Formula & System & Functional & d(C–O) at the transition state for the bond being cleaved [Å] & Modulus of the imaginary harmonic frequency of the transition structure on a rigid slab [1/cm] & q$_{ads}$(TS), net Bader charge [e] & ZPE correction to the forward barrier [eV] \\
\hline
the reaction CH3OH* → CH3* + OH* on Ru(0001) precovered with 5.9 CO per nm² & 1.02 nm² cell & rev-vdW-DF2 & 2.09 & 499 & -0.13 & -0.15 \\